Task: estimate the vdW-DF-cx result for ordered InP$_{0.75}$As$_{0.25}$ [Pmm2].
Answer: hole mass (harmonic mean over directions) 0.080 m_e

As measured, unstrained Fe0.6Ni0.4 (alloy, Fm-3m) has a saturation moment per atom of 1.82 μB.
Q: What does DFT-PBEsol give for Fe$_{3}$Ni$_{2}$ [P4/mmm] (+1% biaxial strain in the (001) plane)?
A: The net moment is 1.73 μB per atom.

Q: What does MACE-MPA-0 (machine-learned potential) give for P$_{4}$Zn [P4$_{1}$2$_{1}$2] (+1.2% uniaxial strain along [100])?
A: The volume is 18.4 Å³ per atom.

Q: What does vdW-DF2 give for Hf$_{2}$N$_{5}$TiZr$_{2}$ [R$\bar{3}$m]?
A: The volume is 12.2 Å³ per atom.

Task: estimate the DFT (LDA) result for ZrSe2 [P-3m1] (at 3 GPa).
Answer: volume 22.4 Å³ per atom

Task: estimate the PW91 result for CoGeNiSi [P2$_{1}$] (-1.5% biaxial strain in the (100) plane).
Answer: density of states at the Fermi level 0.479 states/eV per atom

Q: What does HSE06@PBE give for Bi$_{5}$SbSe$_{4}$Te$_{5}$ [Cm] (-1.2% biaxial strain in the (001) plane)?
A: The calculated smallest direct gap is 0.434 eV.

Q: What does MACE-MPA-0 (machine-learned potential) give for Ge$_{3}$Mg$_{4}$N$_{8}$Si [P1]?
A: The volume is 12.6 Å³ per atom.

Task: estimate the DFT-PBE result for MgAg [Pm-3m] (on the lattice of MgPd) (remark: without LO-TO splitting).
Answer: top optical phonon 252 cm⁻¹

Task: estimate the PET-OMat-S (machine-learned potential) result for Cd$_{2}$CoO$_{6}$Te [Fm$\bar{3}$m].
Answer: volume 12.3 Å³ per atom

Q: What does DFT (LDA) give for CNNaO [R3m]?
A: The hole mass (harmonic mean over directions) is 2.385 m_e.

Q: What does DFT-PBEsol give for AuLa [Pm$\bar{3}$m]?
A: The density of states within about 0.2 eV of the Fermi level is 0.917 states/eV per atom, the mean Fermi velocity is 5.770 10⁵ m/s, the shear modulus (Hill average) is 17.85 GPa, the Young's modulus (Hill average) is 49.65 GPa, the elastic constant C11 is 94.85 GPa and the elastic constant C12 is 66.06 GPa.